Computed values

Within r²SCAN+U and HSE06, CaGe2VO7 [C2] is found to have an electronic dielectric constant of 3.84, an ionic permittivity of 12.5, a real part of the refractive index of 1.96, a birefringence Δn of 0.050, a below-bandgap Fresnel reflectance of 0.105 and an electronic contribution to the polarizability of 15.5 Å³ per formula unit.
Within r²SCAN+rVV10 and r²SCAN, CaSn₃S₄ [Pm, #6] is found to have a frequency of the strongest IR mode of 125 1/cm, a highest infrared intensity among the vibrational modes of 1362 km/mol, an infrared intensity sum of 6558 km/mol and a max. polar LO freq. of 286 1/cm.
Within r2SCAN, NaBS2 [R-3c] is found to have a rate of change of the top mode's frequency with pressure of 8.9 cm-1/GPa, a Grüneisen parameter of the highest-frequency mode of 0.20, a minimum mode Grüneisen parameter γ_min (ω ≥ 50 cm-1) of -0.4 and a bulk modulus B of 21 GPa.
N-type carriers in AcOBr [P4/nmm, #129] was studied in r²SCAN with spin–orbit coupling, where its Seebeck coefficient at 600 K and a carrier concentration of 1e+18 cm⁻³ equals -500 uV/K, its Seebeck coefficient at 600 K and a carrier concentration of 1e+19 cm⁻³ equals -304 uV/K and its Seebeck coefficient at 600 K and a carrier concentration of 1e+20 cm⁻³ equals -128 uV/K.
BaTm₂NiO₅ [Pnma, #62] was studied in r²SCAN+U and HSE06, where its electronic dielectric constant equals 4.13, its ionic permittivity equals 12.1, its real part of the refractive index equals 2.03, its birefringence Δn equals 0.021, its below-bandgap Fresnel reflectance equals 0.116 and its electronic contribution to the polarizability equals 14.4 Å³ per formula unit.
Within r2SCAN, CaBi₂PdO₆ [R3, #146] is found to have an electron–LO-phonon coupling constant αe of 2.43, an e⁻ polaron binding energy of 102 meV, a polaron mass for electrons of 1.7 mₑ, a hole polaron coupling constant (Froehlich alpha) of 3.28, a binding energy of the hole polaron of 138 meV and a m* (hole polaron) of 3.9 mₑ.
Within r2SCAN, Sc₅Sn₃ [P6₃/mcm, #193] is found to have a ∂Pa/∂T at constant strain at 300 K of 2.6 MPa/K, a temperature derivative of thermal pressure in the b direction at 300 K of 2.6 MPa/K and a thermal pressure coefficient along the c axis at 300 K of 2.4 MPa/K.
Within HSE06 with spin–orbit coupling, free holes in CsI [Fm3̄m, #225] is found to have a maximum S²σ/τ at 300 K of 22 ×10¹⁰ W/(m K² s), a maximum S²σ/τ at 600 K of 38 ×10¹⁰ W/(m K² s) and a maximum S²σ/τ at 900 K of 41 ×10¹⁰ W/(m K² s).